1. H-covered Si(111) with one adatom bound to each topmost Si, etch step (*Si)GeCl3 + HCl(g) → *SiH + GeCl4(g) (HCl breaking the last Ge-Si back bond), 1.15 nm² cell: transition-state theory on HSE06-D3(BJ)//r2SCAN+rVV10 (remark: r2SCAN+rVV10 missed its lab check on barriers) log10 of the reaction rate per free site in s⁻¹ from the gas phase at 1 Torr and 25 °C -35.1, log10 of the reaction rate per free site in s⁻¹ from the gas phase at 1 Torr and 250 °C -18.8, log10 of the reaction rate per free site in s⁻¹ from the gas phase at 1 Torr and 600 °C -9.9, log10 of the forward rate constant (s⁻¹) at 25 °C, starting from the adsorbed reactant -30.1, log10 of the forward rate constant (s⁻¹) at 250 °C, starting from the adsorbed reactant -12.2, log10 of the forward rate constant (s⁻¹) at 600 °C, starting from the adsorbed reactant -2.7